Computed values

Within ωB97M-V//ωB97X-D3(BJ), gas-phase elimination of atomic bromine from RuBr(CO)₄⁺ yielding Ru(CO)₄⁺ (remark: not checked against measurements; far from the other functionals) is found to have a fragmentation energy at 0 K of 2.06 eV.

magnesium silver antimonide (F4̄3m) (r2SCAN-relaxed structure) was studied in r²SCAN (remark: without dispersion, so weakly bound layers or chains may lie too far apart), where its ρ₀λ product (constant mean free path approximation) equals 53.4 ×10⁻¹⁶ Ω m².

an O vacancy near the interface of HfO₂ on SiO₂ on Si(001) (1.1 Å into the amorphous SiO2 from interface 1, the upper (001) face of Si against SiO2, total charge 0, reaction: Si-Si + HF → Si-F + H-Si) was studied in HISS + transition-state theory with a kT/h prefactor (remark: one path at one site in one model; may include a change elsewhere in the stack; not checked against measurements), where its lg(kf/s⁻¹), ZPE-corrected, at 125 °C equals 2.8, its lg(kf/s⁻¹), ZPE-corrected, at 400 °C equals 7.2, its base-10 logarithm of the reverse rate constant (s⁻¹) including zero-point energy at 125 °C equals -36.9 and its base-10 logarithm of the reverse rate constant (s⁻¹) including zero-point energy at 400 °C equals -16.3.

Co on C's site in WC (P-6m2) (rich limits set by the pure elements or spontaneous vacancies, ignoring other compounds) was studied in r²SCAN (remark: not checked against measurements), where its Co impurity formation energy in the W-rich limit, referenced to bulk Co equals 5.60 eV and its Co impurity formation energy in the C-rich limit, referenced to bulk Co equals 6.06 eV.

Within r2SCAN ΔSCF on r2SCAN+rVV10 geometries, a Si atom (in a molecule with no bond to the surface; bonded to 3 C and Cl) of intact adsorbed SiMe3Cl on amorphous Al2O3 with 7.2 OH per nm² (coverage 0.90 per nm²) (remark: its lab check passed, but had no case like this; one small patch, and a learned potential made the glass; the surface is metastable, as it has a lower form; at best metastable, as a reacted form is lower) is found to have a BE(Si 2p3/2) relative to E_vac of the surface prior to adsorption (single-line experimental calibration) of 106.12 eV.

polar orthorhombic (Pca21) ZrO2 with Al on 6.25% of the cation sites and compensating vacancies on 1.56% of the O sites ((111) film at +2% biaxial strain, one quasi-random Zr30Al2O63 cell, lowest unconstrained path found for polarization reversal in 32 formula units) was studied in HSE06 on r2SCAN+rVV10 geometries (remark: not checked against measurements; the polar phase is strongly distorted), where its polarization reversal barrier equals 67.0 meV per formula unit.

An O atom (bonded to 2 In and 2 Zn; 3.88 Å from the defect) at interstitial H (charge +1; as a hydroxyl; nearest metals Ga at 2.3 Å, In at 2.5 Å, In at 2.8 Å, In at 3.1 Å and Zn at 3.2 Å) in amorphous InGaZnO4 (cooled at 3 K/ps) was studied in r²SCAN (remark: not checked against measurements; a learned potential made the glass; without the cell's charged background, about 0.2 eV higher per unit of positive charge; with the core hole its sign may differ), where its O 1s XPS binding energy shift (initial-state approximation) referenced to the mean of all O sites in the defect-free film equals 0.41 eV and its O 1s BE shift (initial state only, same atom, defective minus pristine) equals 0.04 eV.

The reaction Hf* + 4 F* + 4 CH4(g) → Hf(CH3)4(g) + 4 HF(g) at the added Hf atom (originally bonded to 6 F) on HfF4(100) with one added HfF4 unit (1.52 nm² cell) was studied in HSE06-D3(BJ)//r2SCAN+rVV10 (remark: r2SCAN+rVV10 missed its lab check on which materials etch), where its overall reaction energy per atom removed equals 11.04 eV.